compound & functional & remark & result \\
\hline
Fm3̄m Ag(111)/P3̄m1 MgBr₂(0001) Schottky contact & r²SCAN+rVV10 with HSE06 band edges & this method failed a lab check: a barrier's change between two metals on one substrate & electron barrier 1.33 eV; hole barrier 4.13 eV \\
P4/mmm NbRu(111) on P63mc AlN(10-10), fit 2 & r²SCAN+rVV10 & - & shortest distance across 2.08 Å; interface dipole 0.428 eV \\